Q: What does r2SCAN meta-GGA give for the point defect Hf_{Ta} in tantalum nitride (TaN) (#187) (remark: not checked against measurements)?
A: The dissolution energy of Hf with elemental bulk Hf and Ta as reference states is -0.35 eV.